First-principles data

formula & space group & method & magnetic moment [μB per atom] \\
\hline
SiAs & P$\bar{3}$m1 & r2SCAN+rVV10 & 0.0 \\